DFT results

TS1 for Zn–Se cleavage by HF in the ZnSe cluster model Zn(OH)(H₂O)₂-SeH in aqueous solution, 3 further explicit waters, etchant at 1 mol/L, a path on which the metal first binds the new group; at this point: Zn-F forms by B3LYP-D4/C-PCM -> Zn–Se distance to the leaving group 2.472 Å, magnitude of the imaginary wavenumber 94 cm⁻¹, length of the partially formed Zn-F bond 2.363 Å, angle of the bond being formed to the leaving-group bond 170 °
interstitial H in amorphous In-Sn-O with an In/Sn atomic ratio of 9/1, 153-atom supercell, sample 2 by r2SCAN meta-GGA (remark: a learned potential made the glass; not checked against measurements; the RPA puts such levels lower in energy; the trap may ionise in a larger cell) -> energy separation EC − ET for the +1/-1 transition between the lowest-energy sites of the two charge states -1.28 eV
the aqueous cleavage of the Si-Cl bond of Si(SiH3)3-Cl (a cluster model of silicon after a halogen's etch) by acid hydrolysis with H3O⁺, 4 further explicit waters, etchant at 1 mol/L, associative path by LC-ωPBE-D3(BJ)/SMD//B3LYP-D4 (remark: this method missed its lab check; probably too high, as the hydronium must stay beside the bond) -> ΔGRC relative to isolated reactants (T = 25 °C) 29.9 kJ mol⁻¹, free energy ΔG of the reaction intermediate referenced to infinitely separated reactants (adduct, 25 °C) 46.0 kJ mol⁻¹, G(TS2) − ΣG(isolated reactants) for Si–Cl bond breaking with 2 H transfers at 25 °C 50.9 kJ mol⁻¹, ΔG(separated reactants → product complex) at 25 °C 47.6 kJ mol⁻¹
the gas-phase ligand exchange Si(CH2CH3)3(CH3) + Zn(C2H5)2 → Si(CH2CH3)4 + Zn(C2H5)(CH3) by r2SCAN-D4//ωB97X-D3(BJ) (remark: not checked against measurements) -> activation enthalpy at 298 K relative to the separated reactants on the singlet surface 190.0 kJ mol⁻¹